DFT results

* 4H-SiC, silicon–fluorine defect pair (Si_C–F_i), on the hexagonal site of C, net spin 1 μB at charge 0 and 0 μB at charge -1: DD-r2SCAN (remark: one charge is never the lowest (negative U); such barriers missed their lab check, and real ones can be far lower) electron capture barrier E_b (classical, CCD, initial charge state q = 0) 1.49 eV, Marcus electron-capture barrier, q = 0 0.88 eV, Marcus hole-capture barrier, q = -1 0.17 eV